[r2SCAN + SOC] stannite Cu₂CdGeSe₄ (remark: The undoped crystal's own electrons and holes change the coefficient by 10 μV/K or more up to 10¹⁹ per cm³ at 300 K, up to 10¹⁹ at 600 K and up to 10²⁰ at 900 K, and the second set's often at heavier doping and lower temperature too. Those values, of which some even have their sign reversed, hang on the gap, and on giving electrons and holes the same relaxation time. r2SCAN usually makes a gap too narrow. HSE06 gives these bands a gap of 0.82 eV): n_i(300 K) = 2.4e+17 cm⁻³, n_i(600 K) = 2.5e+18 cm⁻³, n_i(900 K) = 9e+18 cm⁻³